compound & space group & theory & remark & E_f [eV per atom] \\
\hline
In₆NP₅ & P3m1, #156 & optB88-vdW & doubtful: it includes the strain energy of another functional's geometry & -0.12 \\
CaAuAs & P6̄m2, #187 & PET-MAD-S 1.6 (machine-learned potential) & - & -0.95 \\
Cd₂MnICl₅ & Cm, #8 & optB86b-vdW & doubtful: it includes the strain energy of another functional's geometry & -1.16 \\
Sc₂ZnAl₃ & Pmm2, #25 & GAM & - & -0.33 \\
InAlPBi & P4̄m2, #115 & SCAN & doubtful: it includes the strain energy of another functional's geometry & -0.17 \\
Bi₂Se₂ICl & Cm, #8 & LDA & - & -0.62 \\
LaGaOTe₂ & Pca2₁, #29 & GAM & doubtful: it includes the strain energy of another functional's geometry & -1.32 \\
SnSiS₂Se₂ & C2, #5 & r2SCAN & - & -0.53 \\
LaAuZn₂Ga & Imm2, #44 & HSE06 & doubtful: it includes the strain energy of another functional's geometry & -0.55 \\
YAlB & Cmcm, #63 & HSE06 & - & -0.28 \\
YNi₄Ge & Cmmm, #65 & OFR2 & - & -0.51 \\
Mo₃Pd & Pm3̄n, #223 & PET-OMat-S (machine-learned potential) & - & 0.08 \\